Computed values

Compound  Case  Functional  E_surf [J/m2]
β-SeO2  (110) surface plane, top layer O, then SeO  r²SCAN+rVV10  0.35